## K2Pt3SnSe6 in P-3m1
r2SCAN results
magnetization M: 0.00 μB per atom

## Ca₃Au in Pnma, orthorhombic
r2SCAN results
bulk modulus: 27 GPa

## aluminum arsenide
Boltzmann equation in r²SCAN results
wave-like tunneling fraction of the lattice thermal conductivity at 300 K from the Boltzmann transport equation with r2SCAN: 0.00 %
ratio of maximum to minimum directional lattice thermal conductivity at 300 K from the Boltzmann transport equation with the r2SCAN functional: 1.00
lattice thermal conductivity along the least conductive direction at 300 K (BTE, r2SCAN): 101.92 W m-1 K-1
r2SCAN BTE mode-averaged phonon linewidth normalized by frequency at 300 K: 0.30 %
lattice thermal conductivity (κxx + κyy + κzz)/3 at 300 K in r2SCAN: 101.92 W m-1 K-1
experiment: thermal conductivity = 84 W/(m K) (sphalerite, 300 K)

## copper thiophosphate in Pmn2₁, orthorhombic
PBEsol results
calculated density: 4.34 g/cm^3
E_hull (compound itself excluded from the hull): -67 meV per atom

## MgHg₂Se₃ in Imm2, orthorhombic
G₀W₀@r²SCAN (with r²SCAN's spin-orbit coupling added) results
computed G0W0+SOC direct–fundamental gap difference: 0.00 eV

## full-Heusler Co₂MnSn, (311) slab
r²SCAN+rVV10 results
E_surf: 2.05 J/m^2

## NiCrTe4 in C2/m
r2SCAN results
magnetization M: 0.00 μB per atom

## YGa in Cmcm, orthorhombic
r2SCAN results
maximum phonon frequency ω_max at the Gamma point (no NAC): 206 1/cm
lowest optical phonon frequency: 104 1/cm
frequency of Y vibrating in phase with its periodic images: 123.2 1/cm

## SrCu3Si2 in P6/mmm, spin-orbit: if heavy
r²SCAN with the coupling to phonons results
r2SCAN electronic specific heat coefficient γ, including any spin-orbit correction: 7.94 mJ/(mol K²)

## Tm6Ni2Sn in Immm
r2SCAN results
calculated density: 9.63 g/cm^3
electronic density of states at the Fermi level N(EF): 0.73 per eV per atom

## cuprokalininite (copper thiochromite), anion: S
r2SCAN results
reaction energy for hydrolysis to H₂S: -0.08 eV per H₂O

## La₂MgO₄ in Cmce, orthorhombic
HSE06 results
formation energy: -3.26 eV per atom

## Ag₂SnSeS₂ in Cmc2₁, orthorhombic, gap: HSE06, wavelength: 589, thickness: 500
r²SCAN with independent particles and HSE06's gap, where absorption reaches 1 per μm results
photon energy at which the absorption coefficient reaches 1 μm⁻¹: 1.08 eV

## Tl₂TiO₃ in Pnma, orthorhombic
r2SCAN results
shear modulus: 15 GPa
Young's modulus (Y): 37 GPa

## calcium thiogallate in Cccm, orthorhombic
AMSET without the carriers' screening of phonons (r²SCAN's bands fitted to HSE06's, with spin-orbit coupling) results
AMSET-calculated electron mobility μe at 600 K: 11 cm² V⁻¹ s⁻¹
maximum n-type power factor at 600 K (AMSET): 5.5 μW/(cm K²)
AMSET-predicted Seebeck coefficient α at 600 K for 10¹⁹ cm⁻³ electron doping: -387 uV/K
maximum figure of merit zT under electron doping at 600 K using an assumed lattice thermal conductivity: 0.29
electron mobility μe at 600 K along the second-highest-mobility axis (AMSET): 7 cm² V⁻¹ s⁻¹
1/τ_POP (electrons, pure crystal, 600 K): 270.0 per ps

## Mn₂Pd₃ in I4/mmm, tetragonal, j: 0.4, double counting: fixed, bands: r2scan, kelvin: 600
r²SCAN+DMFT at 600 K with J = 0.4 eV and a fixed double counting, paramagnetic, with an assumed rate for phonons results
electrical resistivity ρ of the paramagnetic phase at 600 K from DMFT: 118 uOhm cm
paramagnetic DMFT Seebeck coefficient at 600 K: -0.5 uV/K

## CaNi₅Si₂ in Immm, orthorhombic
linear response in PBEsol results
electron-phonon coupling strength: 0.25

## Ag2BeSiSe4 in I-4
HSE06 results
computed minimum direct band gap: 2.44 eV
bandgap calculated with spin–orbit coupling (SOC): 2.39 eV

## Pt₅B₂ in C2/m, monoclinic, (112) slab
r2SCAN results
E_surf: 1.07 J/m^2

## ordered Ga₀.₁₂₅Al₀.₈₇₅N in Cm, monoclinic
HSE06 results
bandgap calculated with spin–orbit coupling (SOC): 5.24 eV
calculated density: 3.66 g/cm^3
E_hull (compound itself excluded from the hull): 3 meV per atom

## lithium samarium molybdate in P2/c, monoclinic
HSE06 results
remark: 4f levels left out
computed minimum direct band gap: 4.43 eV
bandgap calculated with spin–orbit coupling (SOC): 4.41 eV

## BiCuMg₃₀O₃₂ in P4/mmm, tetragonal
HSE06, with r²SCAN's spin-orbit correction results
computed photodiode band gap: 3.20 eV

## MnNi₁₅Ge₄ in P4/mmm, tetragonal, gap: HSE06
Meep, on r²SCAN results
mask ΔBF between two pitches: 8.0 nm
contrast for dense lines and spaces on the mask: 94.2 %

## lead(IV) sulfide in P3̄m1, trigonal
AMSET without the carriers' screening of phonons (r²SCAN's bands fitted to HSE06's, with spin-orbit coupling) results
AMSET-predicted Seebeck coefficient α at 900 K for 10¹⁹ cm⁻³ electron doping: -435 uV/K
1/τ_POP (electrons, pure crystal, 900 K): 125.6 per ps

## Co₃Ni₇ in C2/m, monoclinic
r2SCAN results
largest site-resolved magnetic moment: 2.05 μB
saturation magnetisation μ_0M_s: 1.19 T
spin polarization ratio at the Fermi energy (absolute value): 70 %
energetic preference for ferromagnetism over the lowest-lying alternative ordering: 68 meV per magnetic atom

## LaPdSiH in P4/nmm, tetragonal
r2SCAN results
calculated density: 6.59 g/cm^3
E_hull (compound itself excluded from the hull): 26 meV per atom
cohesive energy per atom: 4.62 eV per atom
electronic density of states at the Fermi level N(EF): 0.45 per eV per atom

## GaAsS₃ in Cmc2₁, orthorhombic, (010) slab
r²SCAN+rVV10 results
ionization potential (IP): 5.74 eV

## Sc₂ZrN₃ in Immm, orthorhombic
r²SCAN+rVV10 results
bulk modulus: 235 GPa

## Mo₅GaC₂ in Immm, orthorhombic
r2SCAN results
V/N: 12.9 Å³/atom

## Ni₃Sb₂Te₂ in Cm, monoclinic
r²SCAN+rVV10 results
calculated density: 8.19 g/cm^3
E_hull (compound itself excluded from the hull): 57 meV per atom
cohesive energy per atom: 3.81 eV per atom
electronic density of states at the Fermi level N(EF): 0.47 per eV per atom

## Ca₂Ni₃Si₅ in Ibam, orthorhombic, (321) slab, spin polarisation off
r2SCAN results
work function φ: 4.01 eV

## NaMg₄P₃ in R3̄m, rhombohedral
perturbation theory (r²SCAN) results
ε∞ used in AMSET: 6.5